First-principles data

| Compound | System | Method | Remark | Decadic logarithm of the reactive sticking coefficient at 300 °C in the absence of blocking by the layer |
|---|---|---|---|---|
| loss of one O atom from adsorbed MoOCl4 to the Mo(321) surface, leaving MoCl4* and O*, at a hydrogen precoverage of 10.8 atoms per nm² | 1.11 nm² surface supercell | harmonic transition-state theory on RPBE//rev-vdW-DF2 | the barrier may be too high, as the path starts above the reactants' lowest state; the layer rearranges into a higher form than its reference, and a lower one may exist; may be too fast, as any rise to the separated fragments isn't counted; further bonds break past the saddle | 0.0 |
| reaction O2* → 2 O* on Ru(0001) precovered with 2.0 tmm per nm² | 1.02 nm² cell, tmm: trimethylenemethane | harmonic transition-state theory on optB88-vdW//rev-vdW-DF2 | the same calculation in rev-vdW-DF2 missed its lab check on clean surfaces' barriers; any barrier to entering the layer is left out; no saddle, as the path falls straight to the products | 0.0 |